First-principles data

Q: What does PBEsol give for ZrIrCo (Imma) (-1% biaxial strain in the (010) plane)?
A: The density of states within about 0.2 eV of the Fermi level is 1.114 states/eV per atom, the energy relative to the unstrained cell is 4.404 meV/atom and the mean in-plane stress, positive in tension is -4.745 GPa.

Q: What does revTPSS give for nickeline (NiAs) (P6_3/mmc) (+1.5% biaxial strain parallel to (10-10))?
A: The density of states within about 0.2 eV of the Fermi level is 0.534 states/eV per atom, the mean Fermi velocity is 5.753 10⁵ m/s, the energy relative to the unstrained cell is 3.346 meV/atom and the mean in-plane stress, positive in tension is 2.532 GPa.

Task: estimate the AM05 result for hcp Pd (P6_3/mmc).
Answer: density of states within about 0.2 eV of the Fermi level 2.408 states/eV per atom and mean Fermi velocity 2.478 10⁵ m/s

Task: estimate the MS2 result for HfIrSi (P-62m).
Answer: density of states within about 0.2 eV of the Fermi level 0.444 states/eV per atom

Task: estimate the SOGGA11 result for TiNb2Si3Ge3 (C2).
Answer: density of states within about 0.2 eV of the Fermi level 0.288 states/eV per atom

Q: What does r2SCAN+SOC give for Cd3Sn2Se2Te3 (C2/m) (+1.5% biaxial strain parallel to (001))?
A: The density of states within about 0.2 eV of the Fermi level is 0.072 states/eV per atom.

Task: estimate the PBEsol result for CoPd2Ge4 (C2/m).
Answer: density of states within about 0.2 eV of the Fermi level 0.380 states/eV per atom

Task: estimate the r2SCAN+rVV10 result for W3Au (Pm-3n).
Answer: density of states within about 0.2 eV of the Fermi level 0.650 states/eV per atom

Q: What does SCAN+rVV10 give for MoMn2Al5 (I4/mmm) (under uniaxial strain of -4.5% in the [100] direction)?
A: The density of states within about 0.2 eV of the Fermi level is 0.460 states/eV per atom, the spin polarisation near the Fermi level is 15.19 % and the largest spin moment on one atom is 2.757 μB.

Task: estimate the optB88-vdW result for TiPdGe (P-62m) (under uniaxial strain of +1.6% in the [0001] direction).
Answer: density of states within about 0.2 eV of the Fermi level 0.584 states/eV per atom

Task: estimate the vdW-DF3-opt1 result for Mg2Pt4B (Cmmm) (at 9 GPa).
Answer: density of states within about 0.2 eV of the Fermi level 0.288 states/eV per atom

Q: What does r²SCAN give for RuP (Pnma) (at 8 GPa)?
A: The density of states within about 0.2 eV of the Fermi level is 0.497 states/eV per atom.